Simulation summary

| Crystal | Case | Functional | Remark | ¹¹⁵In NQCC (C_Q) [MHz] |
|---|---|---|---|---|
| low-density amorphous InGaZnO₄ (5.53 g/cm³) | In atom (bonded to 6 O at 2.06 to 2.43 Å), defect-free, quenched sample 3 | LAK on r2SCAN geometries | such values missed their lab check, which had only other elements; a learned potential made the glass | -198 |